diamond cubic Si (space group Fd-3m), B on Si's site next to a vacancy of Si, charge 0, spin 1/2, about Cs symmetry, nucleus: Si with 4 Si at 2.36 Å, 5.89 Å from the atom with the most spin / HSE06 (remark: the isotropic part lacks core polarization) / ²⁹Si principal hyperfine coupling constant (smallest in magnitude): -10.0 MHz / intermediate-magnitude principal value of the ²⁹Si hyperfine tensor: -10.5 MHz / ²⁹Si A-tensor eigenvalue of greatest magnitude: -15.0 MHz